First-principles data

According to GGA-PBE, MoN2V (space group R-3m, no. 166) (remark: doubtful) has an elastic constant C13 of 297.3 GPa, an elastic constant C33 of 384.3 GPa, an elastic constant C44 of 151.5 GPa, a Poisson's ratio (Hill average) of 0.360, a longitudinal speed of sound in a polycrystal of 7.695 km/s and a transverse speed of sound in a polycrystal of 3.599 km/s.
At the GGA-PBEsol level, WNb3 (space group P4/mmm) shows an elastic constant C13 of 165.6 GPa, an elastic constant C33 of 302.8 GPa, an elastic constant C44 of 26.61 GPa, a Poisson's ratio (Hill average) of 0.412, a longitudinal speed of sound in a polycrystal of 4.846 km/s and a transverse speed of sound in a polycrystal of 1.876 km/s.
According to PBE+D3(BJ), In4SSe3 (space group P3m1, no. 156) has an elastic constant C13 of 12.56 GPa, an elastic constant C33 of 37.09 GPa and an elastic constant C44 of 8.80 GPa.
At the RPBE level, RhW (space group P4/mmm, no. 123) shows an elastic constant C13 of 189.2 GPa, an elastic constant C33 of 478.9 GPa, an elastic constant C44 of 183.4 GPa, a Poisson's ratio (Hill average) of 0.278, a longitudinal speed of sound in a polycrystal of 5.563 km/s and a transverse speed of sound in a polycrystal of 3.086 km/s.
According to PBE+D3(BJ), GaInS2 (space group P-6m2, no. 187) has an elastic constant C13 of 11.86 GPa, an elastic constant C33 of 38.07 GPa, an elastic constant C44 of 11.10 GPa and a Poisson's ratio (Hill average) of 0.252.
According to PBE+D3(BJ), Al2SSe (space group P-6m2, no. 187) has an elastic constant C13 of 10.26 GPa, an elastic constant C33 of 36.25 GPa, an elastic constant C44 of 9.17 GPa and a Poisson's ratio (Hill average) of 0.248.
According to GGA-PBE, F4GaTl (space group I-4m2, no. 119) has an elastic constant C13 of 12.44 GPa, an elastic constant C33 of 24.06 GPa, an elastic constant C44 of 3.10 GPa, a Poisson's ratio (Hill average) of 0.374, a longitudinal speed of sound in a polycrystal of 2.255 km/s and a transverse speed of sound in a polycrystal of 1.010 km/s.
At the GGA-PBEsol level, InN2Sc (space group R-3m, no. 166) shows an elastic constant C13 of 101.8 GPa, an elastic constant C33 of 358.8 GPa and an elastic constant C44 of 85.77 GPa.
According to GGA-PBEsol, Sr2H2ClBr (space group P4mm) has an elastic constant C13 of 30.34 GPa, an elastic constant C33 of 47.43 GPa and an elastic constant C44 of 25.93 GPa.
At the PW91 level, CaGa2Se4 (space group I-4, no. 82) shows an elastic constant C13 of 21.51 GPa, an elastic constant C33 of 23.40 GPa, an elastic constant C44 of 15.85 GPa, a Poisson's ratio (Hill average) of 0.291, a longitudinal speed of sound in a polycrystal of 3.205 km/s and a transverse speed of sound in a polycrystal of 1.741 km/s.
According to r2SCAN+D3(BJ), Be2AsI (space group P3m1) has an elastic constant C13 of 3.45 GPa, an elastic constant C33 of 36.98 GPa, an elastic constant C44 of 7.43 GPa and a Poisson's ratio (Hill average) of 0.249.
In experiments on Al (Fm-3m), the Poisson's ratio is 0.345 (293 K, isotropic aggregate) and the longitudinal speed of sound is 6420 m/s (298 K, rolled). According to PBE+D3(BJ)-ATM, hcp Al (space group P6_3/mmc, no. 194) (started as hcp) has an elastic constant C13 of 58.11 GPa, an elastic constant C33 of 129.5 GPa, an elastic constant C44 of 16.02 GPa, an energy relative to the P63/mmc structure of 19.29 meV/atom, a Poisson's ratio (Hill average) of 0.362 and a longitudinal speed of sound in a polycrystal of 6.441 km/s.